orthorhombic La2BiO2 (lanthanum bismuth oxide) (Cmce, orthorhombic), (312)-oriented surface
functional: r2SCAN+rVV10
E_vac − E_VBM: 3.16 eV

rhombohedral silicon dicarbide (R-3m, rhombohedral)
functional: r²SCAN
density: 1.62 g/cc
energy above the lowest-energy combination of other phases: 926 meV/atom
atomisation energy per atom: 5.91 eV/atom

rhombohedral CaNd3Sc4Te8 (calcium neodymium scandium telluride) (R3m, rhombohedral)
functional: r2SCAN, from the optical spectrum
Drude plasma frequency: 1.84 eV

Li2BaEr4Te6 (R3m)
functional: r²SCAN
principal plasma energy ratio ħω_p,mid/ħω_p,max: 1
solar absorption efficiency of a flat surface: 56 %
luminous transmittance in daylight (10 nm film): 78 %
plasmonic quality factor −ε_1/ε_2 at 633 nm: 0.00
reflectance R at λ = 633 nm: 22 %
polarization contrast in reflectance at 633 nm: 9 points